First-principles data

formula & symmetry & case & functional & remark & result \\
\hline
Cu₃Sn (001) (Pmmn)/ZnSe (100) (F4̄3m) interface & - & - & r²SCAN+rVV10 & this method failed a lab check: work of separation & ideal work of separation (W_sep) 0.820 J/m^2 \\
Pmn21 Ag3PSe4(010) on Fm-3m ThO2(111) & - & - & r²SCAN+rVV10 with HSE06 band edges & - & band offset VBM(Ag₃PSe₄) − VBM(ThO₂) 2.13 eV; band offset CBM(Ag₃PSe₄) − CBM(ThO₂) -2.57 eV \\
Sc3Pt on amorphous HfO2 & - & - & r2SCAN & a learned potential made the glass & work function of the metal surface exposed by separating the interface 3.13 eV; unrelaxed interfacial separation energy per unit area 3.91 J/m^2 \\
Fm-3m Au(100) on F-43m CuI(100), fit 2 & - & - & r²SCAN+rVV10 with HSE06 band edges & this method failed a lab check: a barrier's change between two metals on one substrate & ΦBn 1.86 eV; ΦBp 0.694 eV \\
Fm-3m Co(100) on R-3m B6O(01-12) & - & - & r²SCAN+rVV10 & this method failed a lab check: work of separation & ideal work of separation (W_sep) 3.30 J/m^2 \\
CuAlSe₂ (101) (I4̄2d) grown on AgGaS₂ (101) (I4̄2d) & - & - & r²SCAN+rVV10 with HSE06 band edges & - & band offset VBM(CuAlSe₂) − VBM(AgGaS₂) 0.563 eV; band offset CBM(CuAlSe₂) − CBM(AgGaS₂) 0.602 eV \\
YRu₂Si₂ & No. 139 & - & PBEsol & - & bulk modulus B0 163 GPa \\
P6/mmm ThNi2(0001) on Fm-3m SrO(100), fit 2 & - & - & r²SCAN+rVV10 & this method failed a lab check: work of separation & ideal work of separation (W_sep) 1.22 J/m^2 \\
WO₃ & No. 62 & - & r2SCAN & - & shear modulus of elasticity 46 GPa; Young's modulus of elasticity 109 GPa \\
Fm-3m LiCl(100) on Pnma GeS(100) & - & - & r²SCAN+rVV10 & - & ideal work of separation (W_sep) 0.253 J/m^2; d_min (film–substrate) 3.43 Å; interface dipole barrier 0.110 eV \\
NaBr (100) (Fm3̄m) grown on Na₃AgO₂ (110) (Ibam) & - & - & r²SCAN+rVV10 with HSE06 band edges & - & band offset VBM(NaBr) − VBM(Na₃AgO₂) -2.80 eV; band offset CBM(NaBr) − CBM(Na₃AgO₂) 0.240 eV \\
ZrMo₂ (100) (Fd3̄m)/MgSb₂O₆ (001) (P4₂/mnm) interface, coincidence cell 2 & - & - & r²SCAN+rVV10 & this method failed a lab check: work of separation & ideal work of separation (W_sep) 5.00 J/m^2 \\
Au on amorphous Al2O3 & - & - & r2SCAN & a learned potential made the glass; this method failed a lab check: effective work function on HfO₂ & effective work function 5.20 eV \\
tetragonal SiS₂ & - & partner: Ag(001) & r²SCAN+rVV10 & - & work of adhesion to Ag(001) (r2SCAN+rVV10) 0.63 J/m^2; ratio of work of adhesion to work of cohesion for the interface with Ag(001) (DFT, r2SCAN+rVV10) 0.25; Ag(001) interface energy σ_int from r2SCAN+rVV10 1.49 J/m^2 \\
Na/InP (100) metal-semiconductor junction & - & - & r²SCAN with HSE06 band edges & this method failed a lab check: a barrier's change between two contacts on one III–V crystal; this method failed a lab check: a barrier's change between two nitrides or other such compounds on Si or Ge & ΦBn 0.184 eV; ΦBp 1.15 eV \\
Li₂O (111) (Fm3̄m)/WSe₂ (0001) (P6₃/mmc) interface & - & - & r²SCAN+rVV10 & - & ideal work of separation (W_sep) 0.361 J/m^2; d_min (film–substrate) 3.12 Å; interface dipole barrier -0.617 eV \\